Calculations on the acid dissociation [Pd(OH)(H₂O)₃]⁺ ⇌ [Pd(OH)₂(H₂O)₂] + H⁺ in water with LC-ωPBE-D3(BJ)/SMD//B3LYP-D4 with no outer waters and a literature proton hydration energy (remark: the same calculation in ωB97M-V/SMD missed its lab check; the method's mean absolute error on like measurements is 4.1 log units) yield a pKa (25 °C) of 5.5.
Calculations on tetragonal (P42/nmc) HfO2 with Al on 12.5% of the cation sites and compensating vacancies on 3.12% of the O sites, with the dopants clustered on neighbouring sites (no applied stress or strain, modeled with a Hf₂₈Al₄O₆₂ cell) with r²SCAN+rVV10 (remark: this method missed its lab check; the tetragonal cell is distorted, and is tetragonal only on average) yield an energy relative to the polar orthorhombic Pca2_1 phase of 1.0 meV per formula unit.
With PBE0-D3(BJ), we obtain for the gas-phase reaction GeMe3(OEt) → GeHMe3 + MeCHO a transition-state imaginary wavenumber (magnitude) of 513 cm⁻¹, a TS C-H bond distance (cleaving bond) of 1.313 Å, a TS Ge-O bond distance (cleaving bond) of 2.292 Å and an interatomic distance between germanium and hydrogen in the transition state, for the bond that forms of 1.752 Å.
Calculations on La_i in amorphous Ru₅₀Ta₅₀ (inserted into the largest voids, then relaxed, average over sites) with RPBE on r²SCAN geometries (remark: the same calculation in r2SCAN missed its lab check; a learned potential made the glass; other atoms move most in some hops; single hops understate the barrier to diffusion) yield an energy barrier of the most facile single hop of 1.77 eV.
With r²SCAN+rVV10, we obtain for a B atom (bonded to 4 H and B, and to Ru of the surface) of intact adsorbed B2H6 on (0001) face of ruthenium with 25% of its hcp hollows filled by oxygen in a 2×2 superstructure (surface coverage 0.99 nm⁻²) (remark: at best metastable, as a reacted form is lower) a length of the shortest boron–hydrogen bond of 1.18 Å, a length of the longest boron–hydrogen bond of 1.33 Å, a d_B-B of 1.74 Å, a B–Ru bond length to the surface of 2.60 Å and a height z (z = 0 at the top heavy atom of the adsorbate-free surface) of 1.4 Å.
Calculations on NH₃* → NH₂* + H* on Ni/Si-terminated NiSi(111) with r²SCAN+rVV10//rev-vdW-DF2 (remark: the same calculation in rev-vdW-DF2 missed its lab check) yield an energy barrier for the surface reaction from the adsorbed initial state of 0.78 eV and a transition-state energy referenced to the vapor-phase reactant of -0.61 eV.
Calculations on the aqueous cleavage of the Si-O bond of SiH-O at a corner of the cage Si4O6, whose other corners bear H (a cluster model of hydrogen silsesquioxane) by F⁻ (associative pathway, 3 additional explicit waters, etchant concentration 1 mol/L) with ωB97M-V/SMD//B3LYP-D4 (remark: this method missed its lab check; no saddle was found, so a constrained structure stands in for it; in ωB97M-V/SMD it lies below a neighboring minimum, so is no barrier from that side) yield a ΔG of TS1 for Si-F bond formation at 25 °C with respect to the separate reactants of 38.7 kJ mol⁻¹.
With RPBE ΔSCF on r²SCAN+rVV10 geometries, we obtain for an N atom (bonded to N, and to Si and Co of the surface) of intact adsorbed N2O on clean CoSi₂(111) surface with Si–Co–Si trilayer termination (surface coverage 0.91 nm⁻²) (remark: its lab check passed, but had no case like this; at best metastable, as a reacted form is lower) a N 1s BE (vs. E_F, one-point calibration to experiment) of 398.51 eV.
Calculations on dissolved Co in WN (space group Pm-3m) (rich limits set by the pure elements or spontaneous vacancies, ignoring other compounds) with DFT (r2SCAN) (remark: not checked against measurements; this route is in doubt) yield an equilibrium E_a for interstitial diffusion from the ground-state site, W-rich of 5.86 eV and an equilibrium E_a for interstitial diffusion from the ground-state site, N-rich of 5.86 eV.
With rev-vdW-DF2//r²SCAN+rVV10, we obtain for the reaction GaBr* + F* + SiBr4(g) → GaBr2* + SiFBr3(g) at a top Ga atom (originally bonded to 3 F and 2 O) on fluorinated β-Ga₂O₃(010), θ(F) = 11.6 nm⁻² (1.37 nm² surface cell) (remark: not checked against measurements; a state may be metastable; the surface is metastable, as it has a lower form) a reaction energy ΔE for taking up the ligand of -0.53 eV.
Calculations on the homogeneous gas reaction RhCl₃ + H → RhCl₂ + HCl (abstraction by H) with PBE0-D3(BJ)//ωB97X-D3(BJ) (remark: the same calculation in ωB97M-V missed its lab check on activation energies; a ground state's spin is unsure) yield a quartet-path enthalpy barrier at 298 K measured from the separated reactants of -175.7 kJ mol⁻¹.
Calculations on a substitutional fluorine impurity at the oxygen site (FO) in bixbyite yttrium oxide (charge 0, spin 1/2, about C1 symmetry, nucleus: Y with 6 O at 2.28 to 2.34 Å, 3.71 Å from the atom with the most spin) with DD-PBE0 on HSE06 geometries (remark: hardly checked against measurements for such a metal; this charge is never the stable one; the orbital term is left out, and may be large; the isotropic part lacks core polarization) yield a ⁸⁹Y isotropic hyperfine coupling constant of -26.1 MHz and a ⁸⁹Y dipolar hyperfine coupling constant T (A∥ = A_iso + 2T) of -1.44 MHz.
With hybrid DFT (HSE06), we obtain for an oxygen-site vacancy (VO) in HZO (space group Pc, no. 7) (polar orthorhombic phase, Hf and Zr in alternate (001) planes, charge -1, spin 1/2, on the O site with 2 Hf and 2 Zr at a mean 2.19 Å, about C1 symmetry, nucleus: Hf with 7 O at 2.04 to 2.23 Å, 3.93 Å from the atom with the most spin) (remark: hardly checked against measurements for such a metal; the isotropic part lacks core polarization) a ¹⁷⁷Hf principal hyperfine coupling constant (smallest in magnitude) of 7.35 MHz, a ¹⁷⁷Hf principal hyperfine coupling constant (middle by magnitude) of 7.47 MHz and a hafnium-177 hyperfine interaction tensor eigenvalue farthest from zero of 8.50 MHz.
Calculations on an F atom (in F5Mo; bonded to Mo; F-Mo 1.91 Å) of the adsorbed product of the step N-H* + MoF6 → N-MoF5* + HF on (0001) face of beta-Si₃N₄ bearing 6.0 NH₂ and 6.0 NH species per square nanometre (surface coverage 0.67 nm⁻²) with r²SCAN+rVV10 (remark: the product may have lower forms) yield a height z (z = 0 at the top heavy atom of the adsorbate-free surface) of 3.6 Å.
With PBEsol on HSE06 geometries, we obtain for a nitrogen–fluorine defect pair (Nᵢ–F_{O}) in baddeleyite-type hafnium oxide (charge +1, spin 1/2, on the O site with 3 Hf at a mean 2.08 Å, about C1 symmetry, nucleus: Hf with 7 O at 2.04 to 2.31 Å and 1 N at 2.78 Å, 2.78 Å from the atom with the most spin) (remark: this charge is never the stable one; the isotropic part lacks core polarization) a Hf-177 isotropic HFCC of 1.53 MHz and a ¹⁷⁷Hf dipolar HFC A_dip (A∥ = A_iso + 2A_dip) of 0.79 MHz.
Calculations on the gas-phase dissociative electron attachment e⁻ + W(PF3)3 → W(PF3)2⁻ + PF3 with r²SCAN-D4//ωB97X-D3(BJ) (remark: not checked against measurements) yield a 0 K thermochemical threshold energy of 0.88 eV.
With LAK with a full core hole on r²SCAN geometries, we obtain for an O atom (neighbours In at 2.08 Å (which has 5 O), In at 2.28 Å (6 O), In at 2.32 Å (6 O), In at 2.52 Å (6 O)) in amorphous In2O3 (defect-free, quenched sample 2, 1 eV broadening, energy scale calibrated to ZnO's measured peak) (remark: such values missed their lab check; a learned potential made the glass) an O K-edge onset energy (σ = 0.25 Mb) of 530.77 eV, an O K-edge XAS centroid (528–548 eV) of 537.70 eV and an O K-edge absorption peak energy (single peak) of 534.7 eV.
Calculations on the band of the C-C stretch of CH bonded to two C (mixed with the antisymmetric deformation of CH3 bonded to C; the lower in wavenumber of 2 such; one mode per cell) at the reacting site after the step O-H* + Hf(MeCp)2Me(OMe) → O-Hf(MeCp)2(OMe)* + CH4 on hydroxylated α-Al₂O₃(0001) surface with 15.3 bridging OH groups per nm² (cell area 1.4 nm²) with r²SCAN+rVV10 (remark: the product may have lower forms) yield an average bond length for the stretching mode of 1.393 Å, a bond-parallel Cartesian force constant k_∥ between the two bonded atoms of 32.8 eV/Å² and a band composition (share of the assigned motion) of 36 %.
Calculations on an ordered monolayer of the phosphonic acid C8H19O3P (R-PO(OH)2 → RPO3H* + H*, R = octyl, H* on a surface anion) on bare rutile TiO2(110) (3.49 molecules per square nanometre, with 2 in the computational cell) with optB88-vdW on rev-vdW-DF2 geometries (remark: not checked against measurements; sensitive to the slab's thickness; protons moved, so the layer isn't quite the equation's product) yield a reaction energy per molecule relative to the uncoated surface and gas-phase molecules (negative = favorable) of -3.35 eV.
Calculations on Ir4Si5 (space group P21/m) (r2SCAN structure, axes b < a < c) with DFT (r2SCAN) yield a ρ×λ figure of merit (constant mean free path, from the isotropic average of the conductivity tensor) of 29.0 ×10⁻¹⁶ Ω m².
With r²SCAN+rVV10, we obtain for Ti-site co-substituted α-PbO₂-type TiO₂ (1 In + 1 Sb, 8-f.u. cell) (stress-free, lowest-energy arrangement identified) (remark: this method missed its lab check; these methods wrongly put other TiO2 phases below rutile; the α-PbO2-type cell's phonons weren't tested) a total-energy difference (this phase minus rutile) of -35.9 meV per formula unit.
With ωB97M-V//ωB97X-D3(BJ), we obtain for gaseous VS2 (name: vanadium disulfide) (remark: not checked against measurements) an electron affinity (vertical) of 2.44 eV and an adiabatic electron affinity E_ea of 2.77 eV.
Calculations on platinum (space group Fm3̄m, no. 225) (under (001)[100] shear, all other stress components relaxed) with DFT (r2SCAN) (remark: a lower, probably false magnetic state was set aside) yield a volume strain ε_V under 5.2% applied shear strain of 0.2 %, a volume strain ε_V under 7% applied shear strain of 0.3 % and a volume strain ε_V under 10.5% applied shear strain of 0.6 %.
With DFT (r2SCAN), we obtain for copper at an interstitial site (Cuᵢ) in tantalum aluminum carbide Ta₂AlC (space group P6₃/mmc, no. 194) (remark: not checked against measurements) a Cu defect formation energy (reference: elemental bulk Cu) of 0.70 eV.
Calculations on polar orthorhombic (Pca21) ZrO2 with Nd on 6.25% of the cation sites and compensating vacancies on 1.56% of the O sites ((111) film at 0% biaxial strain, one quasi-random Zr30Nd2O63 cell) with r²SCAN+rVV10 yield a mean Born dynamical charge of Nd of 4.18 e, a mean Born dynamical charge of Zr of 5.35 e and a mean Born dynamical charge of O of -2.68 e.
Calculations on the decomposition of surface-bound CH₂CH to surface-bound C₂H₂ and hydrogen adatom on Mo(321) with RPBE//rev-vdW-DF2 (remark: not checked against measurements) yield an energy change of the surface reaction, each species adsorbed on its own of -1.12 eV.
Calculations on wurtzite AlN with Mg on 33.3% of the cation sites and V on 16.7% of the cation sites (stress-free, one quasi-random Al24Mg16V8N48 cell) with r²SCAN+rVV10 yield a mean Born effective charge of nitrogen at right angles to the c axis of -2.55 e and a Z*_33(N), mean, with axis 3 along c of -2.73 e.
With DFT (r2SCAN), we obtain for an O atom (neighbours Zn at 1.95 Å (which has 4 O), Zn at 1.99 Å (5 O), In at 2.04 Å (5 O); 4.35 Å from the defect) at an O vacancy (charge +1; the missing O was bonded to 3 In and 1 Ga; nearest metals Ga at 2.2 Å, In at 2.3 Å, In at 2.4 Å, In at 2.8 Å and In at 3.0 Å) in low-density non-crystalline InGaZnO₄ (mass density 5.53 g/cm³) (remark: not checked against measurements; a learned potential made the glass; this form is never the stable one in HSE06) an isotropic component of the ¹⁷O hyperfine tensor of -32.0 MHz, a smallest-magnitude principal component of the oxygen-17 hyperfine interaction of -14.4 MHz, an intermediate-magnitude principal value of the ¹⁷O hyperfine tensor of -15.7 MHz and an oxygen-17 principal hyperfine parameter A of largest magnitude of -65.8 MHz.
With ωB97M-V//ωB97X-D3(BJ), we obtain for the gas-phase dissociative electron attachment e⁻ + HfBr(NMe2) → HfBr + NMe2⁻ (remark: not checked against measurements; the spin-orbit correction may lower a closed shell slightly too much) a 0 K thermochemical threshold energy of 3.60 eV.
With detailed balance with unit sticking on r²SCAN+rVV10//rev-vdW-DF2, we obtain for adsorbed atomic F on Si-terminated TaSi₂(101̄2) (remark: the same calculation in rev-vdW-DF2 missed its lab check on binding energies) a desorption rate constant at 200 °C, log10(k/s⁻¹) of -37.5, a desorption rate constant at 300 °C, log10(k/s⁻¹) of -28.4 and a desorption rate constant at 400 °C, log10(k/s⁻¹) of -22.0.
With HSE06 (relaxed in HSE06), we obtain for interstitial H in amorphous In-Ga-Zn-O with an In:Ga:Zn atomic ratio of 4:1:1 (model 5 (174 atoms/cell)) (remark: a learned potential made the glass; not checked against measurements; the RPA puts such levels lower in energy; corrected for the glass's own relaxation) a position of the (+1/-1) defect level below the bottom of the conduction band (energetically most favourable site for each charge, hydride centres only at -1) of -0.88 eV and an E_C − ε(+1/-1) with each charge state at its lowest-energy site of -0.78 eV.
Calculations on a neutral Sc atom interacting with a neutral Bi atom in vacuum (lowest-energy state found, with respect to the isolated atoms) with scalar-relativistic r²SCAN (remark: not checked against measurements) yield an energy relative to the separated atoms at R = 0.3 Å of 9838.5 eV, an energy relative to the separated atoms at R = 0.35 Å of 6607.3 eV, an energy relative to the separated atoms at R = 0.4 Å of 4545.3 eV, an energy relative to the separated atoms at R = 0.45 Å of 3224.0 eV, an energy relative to the separated atoms at R = 0.5 Å of 2357.5 eV and an energy relative to the separated atoms at R = 0.6 Å of 1330.5 eV.